First-principles data

Task: estimate the r2SCAN result for Nb2V5Cu3 (P3m1, no. 156).
Answer: largest atomic magnetic moment 1.99 μB, magnetic polarization J 0.02 T and abs(P(EF)) 1 %

Task: estimate the r²SCAN+rVV10 result for Cu2MnV3S8 (R3m, no. 160).
Answer: largest atomic magnetic moment 3.37 μB, magnetic polarization J 0.40 T, abs(P(EF)) 96 % and energy of the lowest non-ferromagnetic order relative to the ferromagnetic state 28.5 meV per magnetic atom

Task: estimate the r2SCAN result for NbCoAs (Pnma).
Answer: largest atomic magnetic moment 0.84 μB, magnetic polarization J 0.23 T, abs(P(EF)) 6 % and energy of the lowest non-ferromagnetic order relative to the ferromagnetic state 23 meV per magnetic atom

Q: What does r2SCAN give for Fe4Ni5Sn9 (Cmmm, no. 65)?
A: The largest atomic magnetic moment is 2.54 μB, the magnetic polarization J is 0.00 T, the abs(P(EF)) is 0.00 % and the energy of the lowest non-ferromagnetic order relative to the ferromagnetic state is -127 meV per magnetic atom.

Q: What does r2SCAN give for CrFeP2 (Pmn21, no. 31)?
A: The largest atomic magnetic moment is 1.88 μB, the magnetic polarization J is 0.75 T, the abs(P(EF)) is 40 % and the energy of the lowest non-ferromagnetic order relative to the ferromagnetic state is 12 meV per magnetic atom.

Q: What does r2SCAN give for Hf6MnBi2 (P-62m, no. 189)?
A: The largest atomic magnetic moment is 2.71 μB, the magnetic polarization J is 0.00 T, the abs(P(EF)) is 0.00 % and the energy of the lowest non-ferromagnetic order relative to the ferromagnetic state is -33 meV per magnetic atom.

Q: What does r²SCAN+rVV10 give for TiMnAuP (Pm, no. 6)?
A: The largest atomic magnetic moment is 4.14 μB, the magnetic polarization J is 0.46 T, the abs(P(EF)) is 14 % and the energy of the lowest non-ferromagnetic order relative to the ferromagnetic state is -14 meV per magnetic atom.

Task: estimate the r²SCAN+U result for Fe2OsO6 (P42/mnm).
Answer: largest atomic magnetic moment 3.89 μB, magnetic polarization J 0.00 T, abs(P(EF)) 0.00 % and energy of the lowest non-ferromagnetic order relative to the ferromagnetic state -28 meV per magnetic atom

Q: What does HSE06 give for LaTcO2N (Pnma, no. 62)?
A: The largest atomic magnetic moment is 1.48 μB and the magnetic polarization J is 0.00 T.

Q: What does r2SCAN give for RbNaCoMnSe3 (P-1, no. 2)?
A: The largest atomic magnetic moment is 4.10 μB, the magnetic polarization J is 0.00 T and the energy of the lowest non-ferromagnetic order relative to the ferromagnetic state is -196 meV per magnetic atom.

Q: What does r2SCAN give for Sr5CoP4 (P-1, no. 2) (remark: the magnetic order is undecided)?
A: The largest atomic magnetic moment is 0.79 μB, the magnetic polarization J is 0.03 T, the abs(P(EF)) is 33 % and the energy of the lowest non-ferromagnetic order relative to the ferromagnetic state is 1 meV per magnetic atom.

Task: estimate the r²SCAN+rVV10 result for LaMg2MnGaP4 (Pnma, no. 62).
Answer: largest atomic magnetic moment 3.97 μB, magnetic polarization J 0.00 T and energy of the lowest non-ferromagnetic order relative to the ferromagnetic state -36 meV per magnetic atom

Task: estimate the r2SCAN result for Fe2Co13 (P-1, no. 2).
Answer: largest atomic magnetic moment 2.91 μB, magnetic polarization J 2.08 T, abs(P(EF)) 61 % and energy of the lowest non-ferromagnetic order relative to the ferromagnetic state 81 meV per magnetic atom

Task: estimate the r2SCAN result for LiMnP (Pbam, no. 55).
Answer: largest atomic magnetic moment 3.98 μB, magnetic polarization J 0.00 T and energy of the lowest non-ferromagnetic order relative to the ferromagnetic state -379 meV per magnetic atom

Task: estimate the r²SCAN+rVV10 result for NbTeF2 (P2/m, no. 10).
Answer: largest atomic magnetic moment 0.41 μB, magnetic polarization J 0.00 T, abs(P(EF)) 0.00 % and energy of the lowest non-ferromagnetic order relative to the ferromagnetic state -8 meV per magnetic atom

Q: What does r2SCAN give for ferric selenide (Pmmn, no. 59)?
A: The largest atomic magnetic moment is 3.28 μB, the magnetic polarization J is 0.00 T and the energy of the lowest non-ferromagnetic order relative to the ferromagnetic state is -452 meV per magnetic atom.